Calculated properties

Ni2Pt3Cu [P4/mmm] / r²SCAN / interband ε2 (3 eV) 12 / interband ε2 (5 eV) 4.9
LaGe3 [Cmcm] / r²SCAN / energy of formation -0.49 eV/atom
Ti3Ir2Si3 [Cmcm] / r²SCAN / states at the Fermi level per eV per atom of its element (Ti 3d) 1.11 / states at the Fermi level per eV per atom of its element (Ir 5d) 0.40 / states at the Fermi level per eV per atom of its element (Si 3p) 0.12
stetindite (cerium(IV) orthosilicate) / r2SCAN shifted to the HSE06 gap / onset of direct absorption at 1 per μm 3.23 eV / calculated onset above band gap 0.04 eV / onset of direct absorption at 10 per μm 3.29 eV / direct absorption at 589 nm 0.00 per μm / efficiency of an ideal solar cell 0.5 μm thick by direct absorption 2.6 %
Li2CuRhO4 [P2/m] / r2SCAN+U / net moment 0.00 μB/atom
MgInNpBr6 [P-31c] / r2SCAN+U / energy of formation -1.58 eV/atom
La3Ni2PdSn3 [P-62m] / r²SCAN / reflectance (450 nm) 53 % / reflectance (550 nm) 53 % / reflectance (633 nm) 53 % / reflectance (650 nm) 54 %
Y2Rh2Cu [Immm] / r²SCAN / energy of formation -0.68 eV/atom